compound, case, method, remark, result
interstitial C near the interface of SiO2 on 4H-SiC(11-20), "4.6 Å into the amorphous SiO2 from interface 2, bonded to 1 O + 1 Si at charge +2, bonded to 1 O + 2 Si at charge -2", DFT-HSE06, one site in one model, "net spin moment, q = +1 1 μB; shortest bond length of the C atom, to O, charge state +1 1.166 Å; IAO partial charge on C (charge state +1) -0.04 e; highest Hirshfeld atomic spin density, on O, q = +1 0.40 μB"
Mg on Hf's site near the interface of monoclinic HfO2(001) on amorphous SiO2, "1.2 Å into the monoclinic HfO2 from interface 2, at a site bonded to 7 O", DFT-HSE06, one site in one model, "net spin moment, q = -1 1 μB; shortest bond length of the Mg atom, to O, charge state -1 1.978 Å; IAO partial charge on Mg (charge state -1) 1.66 e; highest Hirshfeld atomic spin density, on O, q = -1 0.72 μB"